Calculations on HgCr2O7 in P32 with r2SCAN+rVV10 shifted to the HSE06 gap yield an onset of direct absorption at 1 per μm of 3.44 eV, a computed onset above band gap of 0.24 eV, an onset of direct absorption at 10 per μm of 3.56 eV, a direct absorption at 589 nm of 0.00 per μm and an efficiency of an ideal solar cell 0.5 μm thick by direct absorption of 1.4 %. Calculations on NaLi2CuBr4 in I-42m with r2SCAN+rVV10 shifted to the HSE06 gap yield an onset of direct absorption at 1 per μm of 4.14 eV, a computed onset above band gap of 0.10 eV, an onset of direct absorption at 10 per μm of 5.72 eV, a direct absorption at 589 nm of 0.00 per μm and an efficiency of an ideal solar cell 0.5 μm thick by direct absorption of 0.0 %. Calculations on Ca8ZnCo3Si8O28 in P-4 with r2SCAN+U shifted to the HSE06 gap yield an onset of direct absorption at 1 per μm of 5.10 eV, a computed onset above band gap of 0.66 eV, an onset of direct absorption at 10 per μm of 6.25 eV, a direct absorption at 589 nm of 0.00 per μm and an efficiency of an ideal solar cell 0.5 μm thick by direct absorption of 0.0 %. With r2SCAN shifted to the HSE06 gap, we obtain for Cs2B2S3O13 in P2_1/c an onset of direct absorption at 1 per μm of 8.79 eV, a computed onset above band gap of 0.85 eV, an onset of direct absorption at 10 per μm of 9.62 eV, a direct absorption at 589 nm of 0.00 per μm and an efficiency of an ideal solar cell 0.5 μm thick by direct absorption of 0.0 %.